Computed values

| Compound | Space group | Case | Functional | Remark | Density of states N(E) averaged over approximately EF ± 0.4 eV [states/eV per atom] |
|---|---|---|---|---|---|
| Hf2NbSiC4 | Pmc21 | - | r²SCAN | - | 0.323 |
| TaSe3 | P21/m | yttrium on the tantalum site (site 2 of 2), site fraction 1/8 | vdW-DF-C09 | - | 0.196 |
| Ca6VO8 | I4/mmm | neutral Ca interstitial, 30-atom cell | AM05 | doubtful: the average over energy may be far from the value at the Fermi level itself, and can even change the other way | 0.207 |
| Sr2CaInN | P4/mmm | Zr substituting for Sr, 1 in 16 | r2SCAN+SOC | - | 0.685 |
| Ca3MgN | Pm-3m | - | r2SCAN+rVV10 | - | 0.631 |
| V2WMoSi8 | P2/m | gallium on the silicon site (next to 1 Mo, 5 Si, 2 V and 2 W), site fraction 1/16 | PBEsol | - | 0.359 |
| CuAgRhI6 | R3 | - | v2-sregTM | - | 0.787 |
| TaNbC2 | P-1 | neutral tantalum monovacancy (site 2 of 2), periodic cell with 32 atoms | HSE06 | - | 0.257 |